Simulation summary

formula  symmetry  system  functional  remark  d_min(P–P) [Å]
Mg7 P1 Te8  P1, no. 1  middle pair  hybrid DFT (HSE06)  doubtful: a label or description may not fit the structure that was computed  5.505